Calculated properties

formula, space group, case, method, remark, result
pair of neutral Fe and Ba atoms in vacuum, -, "Fe → Ba (at rest), vs. E_lab, classical scattering on the repulsive part of V(r), lowest state found", scalar-relativistic r2SCAN, not checked against measurements, nuclear stopping cross section at 141 eV 240 eV Å²; nuclear stopping cross section at 422 eV 468 eV Å²; nuclear stopping cross section at 1407 eV 877 eV Å²; nuclear stopping cross section at 4220 eV 1390 eV Å²
W(CO)6 adsorbed on the clean Cu2O(111) surface, -, 0.81 intact molecules per nm², HSE06-D3//r2SCAN+rVV10, "not checked against measurements; the surface is metastable, as it has a lower form; a bond of the surface opens", E_ad (negative values indicate attraction to the surface) -1.54 eV
bare Rh(111) surface, -, "surface Rh atom (bonded to 9 Rh, and to C of the adsorbate; 0.1 Å above the adsorbate-free surface's top heavy atom) beside intact adsorbed CF3COOH, surface coverage 1.01 nm⁻²", r2SCAN on r2SCAN+rVV10 geometries, -, "atoms-in-molecules (AIM) charge on Rh in the ground state 0.04 e; final-state Bader charge of Rh, including the core-hole charge -0.09 e"
defect complex of an oxygen vacancy and an added nitrogen atom near the a-Al2O3/a-InGa3Zn2O8 heterointerface, -, at a depth of 1.1 Å in amorphous InGa3Zn2O8 from interface 1, HISS, one site in one model; shallow levels aren't counted; includes a wider rearrangement of the stack; its depth differs with its charge, stable charge state q at E_F = E_V (amorphous InGa3Zn2O8) 4 e; q at E_F = E_CBM of amorphous InGa3Zn2O8 -1 e
Ru (ruthenium metal), P63/mmc, "interstitial N at the prismatic ⟨a⟩ edge dislocation, slip vector 1/3⟨11-20⟩, slip plane (1-100), dislocation line parallel to [0001], linear defect density 1 per 8.5 Å", PBEsol, -, nearest-neighbor distance of N in the bulk 1.99 Å; Löwdin atomic charge on N (bulk) -0.60 e
monoclinic hafnium dioxide, P21/c, "silicon dopant on a hafnium site next to an interstitial nitrogen atom (Si_{Hf}–N_{i}), ground-state structure at each charge state q", r²SCAN, the supercell may bias an open shell's anisotropy; not checked against measurements, "algebraically smallest eigenvalue of P_ij, the elastic dipole tensor, in the +2 charge state with E_F at the valence-band edge (positive if the crystal expands) -2.8 eV; middle principal elastic dipole moment at charge +2, Fermi level at VBM (sign convention: positive expands the crystal) 9.2 eV; maximum principal elastic dipole, charge +2, E_F − E_VBM = 0 (positive for expansion) 19.5 eV"
inward migration of silicon at the Al/Sc-terminated (111) surface of Al3Sc, -, "1.1 silicon atoms nm⁻², surface to subsurface (depth ≤ 2.15 Å), most stable site in each region", rev-vdW-DF2, not checked against measurements; the saddle leads to a state with a displaced host atom, ZPE-uncorrected overall barrier 0.95 eV; barrier zero-point correction ΔZPE -0.01 eV; ν_0(300 °C) 5e+12 s⁻¹
bare Ir(111) surface, -, "C atom (bonded to 2 H and 2 C) of intact adsorbed EtCOOH, surface coverage 0.98 nm⁻²", r2SCAN on r2SCAN+rVV10 geometries, -, atoms-in-molecules (AIM) charge on C in the ground state 0.03 e
amorphous InGaZnO_x (In/Ga/Zn molar ratio 2/1/1), -, "In atom (bonded to 6 O at 2.07 to 2.42 Å), quenched structure 6, no defects", HSE06 on r2SCAN geometries, "such values missed their lab check, which had only other elements; a learned potential made the glass", indium-115 quadrupolar coupling C_Q 321 MHz
"H atom transfer from adsorbed AlH2(CH3) to the Al-terminated Al3Ta(110) surface, leaving AlH(CH3)*", -, -, optB88-vdW//rev-vdW-DF2, this method puts whole depositions too far uphill, ΔE_r (each adsorbed species calculated separately) 0.73 eV
an isolated pair of neutral O and Mo atoms, -, "lowest electronic state found, head-on collision, by centre-of-mass energy", scalar-relativistic r2SCAN, not checked against measurements, turning-point distance for a collision energy of 1 eV 1.303 Å; turning-point distance for a collision energy of 3 eV 1.263 Å; turning-point distance for a collision energy of 10 eV 1.167 Å; turning-point distance for a collision energy of 30 eV 1.022 Å; turning-point distance for a collision energy of 100 eV 0.827 Å; turning-point distance for a collision energy of 300 eV 0.643 Å
OH-terminated amorphous Al2O3 (7.2 OH nm⁻²), -, "Si atom (in C3H9Si; bonded to 3 C, and to O of the surface) of reacted SiMe3Cl (split into C3H9Si (on O) and Cl (with no bond to the surface)), surface coverage 0.90 nm⁻²", PBEsol ΔSCF on r2SCAN+rVV10 geometries, "not checked against measurements; one small patch, and a learned potential made the glass; the surface is metastable, as it has a lower form; other products may be lower", ΔE_B(Si 2p3/2) relative to Si bound to one Cl and 3 C in gaseous (CH3)3SiCl -1.27 eV